Simulation summary

near-interface oxygen interstitial in a-Al₂O₃/bixbyite-In₂O₃(001), 0.0 Å into the amorphous Al2O3 from interface 2, bonded to 2 Al + 1 O at charge +2, bonded to 4 In at charge -2
functional: HISS
remark: one site in one model; shallow levels aren't counted; the defect moves or rebonds away from this site
thermodynamically stable charge state q at EF = Ev of bixbyite In₂O₃: 2 e
thermodynamically stable charge state q at EF = Ec of bixbyite In₂O₃: -2 e